Calculated properties

With PET-OMat-S (machine-learned potential), we obtain for FePd3 [#221] (on the lattice of FeCo3) a VRH shear modulus G of 187.8 GPa, an isotropic Young's modulus in the Voigt–Reuss–Hill (VRH) scheme of 514.6 GPa, a C11 of 791.3 GPa, a C12 of 595.9 GPa, a C44 of 290.2 GPa and a Voigt-Reuss-Hill Poisson ratio ν_VRH of 0.370. With PBE+D3(BJ), we obtain for AgGaCl4 [#12] a mean Ag-site bond distance (CN = 6) of 2.740 angstrom. Calculations on CuAu-ordered InGaSb2 [#115] (-2.4% uniaxial strain along [100]) with MACE-MPA-0 (machine-learned potential) (remark: without LO-TO splitting) yield a highest-frequency Γ mode without LO–TO splitting of 196 1/cm. With DFT (r2SCAN), we obtain for Ba2SrMn2O7 [I4/mmm] a net spin moment of 0.51 μB per atom. Calculations on Co2PtSi6 [#71] (-2.25% biaxial strain in the (100) plane, other dimensions held) with DFT (PBEsol) yield a calculated electronic band gap of 0.00 eV. With PET-MAD-S 1.6 (machine-learned potential), we obtain for LaScAl2O6 [#123] (at 5 GPa) a volume per atom of 9.9 A^3/atom. With PET-OMat-S (machine-learned potential), we obtain for Zn2STe [#156] (-0.75% biaxial strain in the (11-20) plane) (remark: without LO-TO splitting) a highest-frequency Γ mode without LO–TO splitting of 280 1/cm. With DFT (PBE), we obtain for Sr2HfTiO6 [Fm-3m] (+0.8% biaxial strain in the (001) plane) a volume per atom of 13.4 A^3/atom.